Computed values

the reaction Ru(Me-amd)2(CO)2(g) + AlH(CH3)2(g) → RuAl(s) + 3 C2H4(g) + 4 HCN(g) + 2 CO(g) + 9/2 H2(g) (Me-amd: N,N'-dimethylacetamidinate) was studied in ωB97M(2) with measured sublimation enthalpies and rev-vdW-DF2's formation energy of the solid (remark: the same calculation in ωB97M-V missed its lab check), where its 298 K reaction enthalpy equals 6.93 eV.